When amorphous HfO$_2$ with 6.7 F per nm², with adsorbed W(CO)$_6$ (molecular adsorbate, areal density 0.84 nm⁻²) is calculated with r²SCAN+rVV10 (remark: one small patch, and a learned potential made the glass; the surface is metastable, as it has a lower form), the deformation energy of the substrate is 0.16 eV, the E(adsorbate in adsorbed geometry) − E(relaxed free adsorbate) is 0.05 eV, the interaction energy between the deformed adsorbate and the deformed surface is -1.20 eV and the non-local van der Waals contribution to the adsorption energy is -0.41 eV.

When BMe3 adsorbed on Si(111), with one H on each top Si atom (molecular adsorbate, areal density 0.87 nm⁻²) is calculated with r²SCAN+rVV10, the deformation energy of the substrate is 0.00 eV, the E(adsorbate in adsorbed geometry) − E(relaxed free adsorbate) is 0.02 eV, the interaction energy between the deformed adsorbate and the deformed surface is -0.27 eV and the non-local van der Waals contribution to the adsorption energy is -0.21 eV.